Simulation summary

Within r2SCAN + spin-orbit coupling, AgMgCr4Se8 (space group F-43m) is found to have a net spin magnetization of 0.43 T.

RaTi(BO3)2 (space group R-3m) was studied in r2SCAN, where its in-plane (ab) electron effective mass equals 1.5 m_e.

Within r2SCAN+U+rVV10, rhombohedral Cs₃Tl₃VBr₈ (space group R3̄m) is found to have a maximum sphere-projected spin moment of 2.64 Bohr magnetons.

monoclinic Sc₈Fe₂Au (space group C2/m) was studied in r2SCAN, where its net magnetic moment μ equals 0.00 μ_B/atom.

tetragonal Y₄Mg₃ (space group I4/mmm) was studied in r2SCAN, where its 4d-projected local density of states at the Fermi level per eV per yttrium atom equals 0.76.

Within r2SCAN, tetragonal BaScSe₂F (space group P4/mmm) is found to have a mean Bader charge on barium atoms of 1.49 e, a mean Bader charge on scandium atoms of 1.96 e, a mean Bader charge on selenium atoms of -1.31 e and a mean Bader charge on fluorine atoms of -0.83 e.

Within r2SCAN+rVV10, La4SbAs2Se (space group P2/m) is found to have a D(E_F) with spin-orbit interaction of 0.28 per eV per atom.

double perovskite Sr₂LuNbO₆ was studied in r2SCAN, where its mean Bader charge on strontium atoms equals 1.62 e, its mean Bader charge on lutetium atoms equals 2.18 e, its mean Bader charge on niobium atoms equals 2.87 e and its mean Bader charge on oxygen atoms equals -1.38 e.

Within r2SCAN+rVV10, C20H20N6O8Zn (space group P-1) is found to have a Zn 3d orbital occupancy per atom of 10, a centre of gravity of the occupied Zn 3d states with respect to the top of the valence band of -3.71 eV, a C 2p orbital occupancy per atom of 2.6, a centre of gravity of the occupied C 2p states with respect to the top of the valence band of -5.00 eV, an O 2p orbital occupancy per atom of 4.9 and a centre of gravity of the occupied O 2p states with respect to the top of the valence band of -3.25 eV.

Within r2SCAN+rVV10, rhombohedral BaPaAs₂ (space group R3̄m) is found to have a net magnetic moment μ of 0.21 μ_B/atom.

Fr2RbHg2F7 (space group I4/mmm) was studied in r2SCAN, where its in-plane (ab) electron effective mass equals 0.45 m_e and its effective mass of electrons along the crystallographic c axis equals 0.55 m_e.

rhombohedral Na₂SrHgBr₆ (space group R3) was studied in r2SCAN + spin-orbit coupling, where its band gap E_g including spin-orbit coupling (r2SCAN) equals 2.72 eV.